First-principles data

gas-phase reaction Zn(hmds)2 → Zn(hmds) + hmds, hmds: bis(trimethylsilyl)amido by PBE0-D3(BJ) => r(Zn-N), leaving ligand, reactant geometry 1.811 angstrom, total Wiberg-Mayer bond index to the leaving ligand 0.48, relaxed force constant of the bond that breaks 325 N/m, atoms-in-molecules (AIM) charge on the leaving ligand in the reactant -0.55 e, unrelaxed electronic dissociation energy 409 kJ mol⁻¹
the gas-phase reaction ZnMe2(NH2Me) → ZnMe2 + MeNH2 by PBE0-D3(BJ) => r(Zn-N), leaving ligand, reactant geometry 2.346 angstrom, total Wiberg-Mayer bond index to the leaving ligand 0.09, relaxed force constant of the bond that breaks 27 N/m, atoms-in-molecules (AIM) charge on the leaving ligand in the reactant 0.07 e, unrelaxed electronic dissociation energy 50 kJ mol⁻¹
gas-phase reaction ZnEt2(NH2Me) → ZnEt2 + MeNH2 by PBE0-D3(BJ) => r(Zn-N), leaving ligand, reactant geometry 2.311 angstrom, total Wiberg-Mayer bond index to the leaving ligand 0.10, relaxed force constant of the bond that breaks 32 N/m, atoms-in-molecules (AIM) charge on the leaving ligand in the reactant 0.07 e, unrelaxed electronic dissociation energy 60 kJ mol⁻¹
gas-phase reaction ZnCl(NHMe) → ZnCl + NHMe by PBE0-D3(BJ) => r(Zn-N), leaving ligand, reactant geometry 1.794 angstrom, total Wiberg-Mayer bond index to the leaving ligand 0.57, relaxed force constant of the bond that breaks 313 N/m, atoms-in-molecules (AIM) charge on the leaving ligand in the reactant -0.49 e, unrelaxed electronic dissociation energy 306 kJ mol⁻¹
the gas-phase reaction ZnMe(NHiPr) → ZnMe + NHiPr by PBE0-D3(BJ) => r(Zn-N), leaving ligand, reactant geometry 1.806 angstrom, total Wiberg-Mayer bond index to the leaving ligand 0.50, relaxed force constant of the bond that breaks 333 N/m, atoms-in-molecules (AIM) charge on the leaving ligand in the reactant -0.55 e, unrelaxed electronic dissociation energy 331 kJ mol⁻¹
gas-phase reaction Zn(acac)2(NCMe) → Zn(acac)2 + MeCN, NCMe: acetonitrile, acac: acetylacetonato by PBE0-D3(BJ) (remark: a ligand is only loosely held) => r(Zn-N), leaving ligand, reactant geometry 4.992 angstrom, total Wiberg-Mayer bond index to the leaving ligand 0.00, atoms-in-molecules (AIM) charge on the leaving ligand in the reactant -0.01 e, unrelaxed electronic dissociation energy 29 kJ mol⁻¹
gas-phase reaction ZnCl(NEt2) → ZnCl + NEt2 by PBE0-D3(BJ) => r(Zn-N), leaving ligand, reactant geometry 1.798 angstrom, total Wiberg-Mayer bond index to the leaving ligand 0.54, relaxed force constant of the bond that breaks 356 N/m, atoms-in-molecules (AIM) charge on the leaving ligand in the reactant -0.48 e, unrelaxed electronic dissociation energy 286 kJ mol⁻¹